{"compound": "GeI2", "space_group": "R-3m", "system": "sheet, 3 layers", "method": "hybrid DFT (HSE06)", "electron band mass [m0]": 0.22}
{"compound": "barium scandium copper selenide BaScCuSe₃", "space_group": "#11", "method": "DFT (PBEsol)", "remark": "doubtful: the gap is so narrow that the bands may be inverted", "electron band mass [m0]": 0.50}